r²SCAN predicts that an In atom (bonded to 5 O; 3.22 Å from the defect) at interstitial H (charge +1; as a hydroxyl; nearest metals Ga at 2.3 Å, Zn at 2.5 Å, In at 2.6 Å, Ga at 3.0 Å and In at 3.2 Å) in amorphous InGaZnO_x (In/Ga/Zn molar ratio 2/3/1) (remark: not checked against measurements; a learned potential made the glass; without the cell's charged background, about 0.2 eV higher per unit of positive charge; with the core hole its sign may differ) has an initial-state In 1s binding-energy shift (relative to its element's mean in the defect-free film) of 0.35 eV and an initial-state In 1s binding-energy shift (relative to the same atom without the defect) of 0.16 eV.
HSE06 predicts that an N-vacancy–2H complex near the interface of a Si2N2O overlayer on Si(001) (0.2 Å on the silicon side of interface no. 1) (remark: one site in one model; the defect moves or rebonds away from this site; the passivant doesn't stay bonded at the defect; not checked against measurements) has a binding energy (positive if bound) relative to 2 separate atoms of interstitial H 4.5 Å into the amorphous Si2N2O (Fermi level at the VBM of Si) of -2.05 eV and a binding energy (positive if bound) relative to 2 separate atoms of interstitial H 4.5 Å into the amorphous Si2N2O (Fermi level at mid-gap of Si) of -0.92 eV.
r²SCAN+rVV10 predicts that a free-standing (001) film of 2 cation layers cut from polar orthorhombic (Pca21) HfO2 (polar axis c, with 2 H2O taken up on each face per 26 Å² cell) (remark: not checked against measurements; it may have no barrier to the lower form; only metastable) has a mean cation Bader charge in cation layer 1 (counted from the polarization's positive face) of 2.66 e and a mean cation Bader charge in cation layer 2 (counted from the polarization's positive face) of 2.70 e.
r²SCAN predicts that an O atom (bonded to 1 In and 3 Zn; 3.16 Å from the defect) at an O vacancy holding two H (charge 0; as one H on metal and a hydroxyl; the missing O was bonded to 2 In and 1 Ga; nearest metals Ga at 1.9 Å, In at 2.3 Å, In at 2.5 Å, Zn at 3.2 Å and Zn at 3.8 Å) in amorphous InGaZnO_x (In/Ga/Zn molar ratio 5/1/6) (remark: not checked against measurements; a learned potential made the glass; it may ionize in a larger cell; with the core hole its sign may differ) has an initial-state O 1s binding-energy shift (relative to its element's mean in the defect-free film) of 0.35 eV and an initial-state O 1s binding-energy shift (relative to the same atom without the defect) of 0.13 eV.
HSE06 predicts that substitutional S on the Si site in 4H-SiC (P6_3mc) (4H polytype, charge -1, spin 1/2, on the quasi-cubic site of Si, about Cs symmetry, nucleus: Si with 4 C at 1.88 to 1.89 Å, 1.88 Å from the atom with the most spin, mean of 2 alike) has a net spin on the atom (in its Voronoi cell) of 0.017 electrons, a net s spin on the atom (in its PAW sphere) of -0.001 electrons and a net d spin on the atom (in its PAW sphere) of 0.005 electrons.
r²SCAN predicts that a single Si vacancy in the near-interface region of SiO2 on (111)-oriented Si (in Si, 3.8 Å from interface 2, site coordinated by 4 Si, EF at the Si VBM, chemical potential referenced to Si) (remark: one site in one model; the defect moves or rebonds away from this site; not checked against measurements) has a formation energy (charge +2) of 4.26 eV.
harmonic transition-state theory on r²SCAN+rVV10//rev-vdW-DF2 predicts that the reaction Ir(EtCp)(cod)* → Ir(cod)* + (EtCp)* on Ir(211) precovered with 5.5 H per nm² (1.82 nm² cell, cod: 1,5-cyclooctadiene) (remark: the same calculation in rev-vdW-DF2 missed its lab check on clean surfaces' barriers; an adsorbate's ring lies on the surface, and has nearly left its metal; the barrier may be far too high, as the path may not begin at the reactant's lowest pose; DFT didn't follow the whole path; may be too fast, as any rise to the separated fragments isn't counted) has a log10 of the forward rate constant in s⁻¹ (200 °C) of -14.1, a log10 of the forward rate constant in s⁻¹ (300 °C) of -8.9 and a log10 of the forward rate constant in s⁻¹ (400 °C) of -5.3.
HISS predicts that a regular Ge–Ge linkage near the (001) Ge/GeO2 interface (model #2) (0.0 Å into the Ge from interface 1, total charge 0, reaction: Ge-Ge + H2 → Ge-H + H-Ge) (remark: one path at one site in one model; not checked against measurements) has an energy of the initial state relative to the neutral site alone and H2 in the gas of 0.30 eV, an energy of the transition state relative to the neutral site alone and H2 in the gas of 2.74 eV and an energy of the final state relative to the neutral site alone and H2 in the gas of 0.82 eV.
LAK on r²SCAN geometries gives Zn-doped cubic BN (F-43m) with 3.12% of the B sites substituted (2.7×10²¹ cm⁻³) (periodic dopants in the neutral charge state, lattice vectors of the r2SCAN-relaxed undoped host, spin-orbit effects omitted) (remark: not checked against measurements; its carriers are neither clearly free nor bound; the valence band edge is ill-defined) a calculated mean energy of the minority-spin impurity band in the gap (above the valence band edge) of 0.35 eV, a calculated bottom of the minority-spin impurity band in the gap (above the valence band edge) of 0.23 eV, a calculated top of the minority-spin impurity band in the gap (above the valence band edge) of 0.56 eV, a filling of the minority-spin impurity band in the gap of 52 %, a share on Zn of the minority-spin impurity band in the gap of 19 % and a share on Zn's neighbors of the minority-spin impurity band in the gap of 38 %.
ωB97M-V//ωB97X-D3(BJ) predicts that the gas-phase dissociative ionization e⁻ + MoCl2(NCMe)2 → MoCl(NCMe)2⁺ (rearranged) + Cl + 2 e⁻ (NCMe: acetonitrile) (remark: not checked against measurements) has a thermochemical threshold energy at 0 K of 9.66 eV.
r²SCAN+rVV10 gives Er-substituted SrZrO3 perovskite (2 Er replacing Zr, 1 O vacancy, 8-f.u. cell) (lowest-energy ordering sampled, stress-free Pm structure, pseudocubic axes labeled so that a ≤ b ≤ c) (remark: this method missed its lab check; the cell is polar, so this may be a frozen ferroelectric's response) a soft-mode frequency along a of 70 cm-1, a soft-mode frequency along b of 216 cm-1, a soft-mode frequency along c of 233 cm-1, a soft-mode share of the ionic permittivity along a of 0.12, a soft-mode share of the ionic permittivity along b of 0.22 and a soft-mode share of the ionic permittivity along c of 0.23.
PBEsol on r²SCAN geometries predicts that substitutional Ag on the Si site in iridium silicide IrSi (Pnma) (remark: not checked against measurements) has a solution energy (against bulk Ag and bulk Si) of 3.49 eV.